With PBEsol, we obtain for KLiHgSe2 in I-4m2 a lowest Γ-point phonon frequency excluding acoustic modes (imaginary reported as negative) of 56.99 1/cm.